Calculated properties

Rb$_{3}$ClBr$_{2}$ in P-3m1, trigonal, on the lattice of Cs3ClBr2
functional: r2SCAN
remark: without LO-TO splitting
top optical phonon: 110 cm-1

TiAuGa in F-43m, cubic, on the lattice of HfAuGa
functional: HSE06
lowest optical phonon at the zone centre (negative if imaginary): 154.9 cm⁻¹

GeBi$_{2}$Se$_{4}$ in R-3m, rhombohedral, at 1 GPa
functional: GFN1-xTB (tight binding)
remark: without LO-TO splitting
top optical phonon: 213 cm-1

Al2AsSb in Pmm2
functional: r2SCAN
volume: 26.0 Å³/atom

Ca4BiS2I in I4/mmm
functional: LDA
remark: doubtful
hole mass (harmonic mean over directions): 0.315 m_e

Ga$_{3}$BP$_{4}$ in R3m, rhombohedral, +2% uniaxial strain along [0001]
functional: evGW@r²SCAN
computed band gap: 1.85 eV

In2SbSe in P4/mmm
functional: HISS
remark: doubtful
mean Fermi velocity: 10.41 10⁵ m/s

Ba$_{6}$Sr$_{2}$MgCa$_{3}$ in Imm2, orthorhombic, +1.5% uniaxial strain along [100], other dimensions held
functional: PET-MAD-S 1.6 (machine-learned potential)
remark: without LO-TO splitting
top optical phonon: 124 cm-1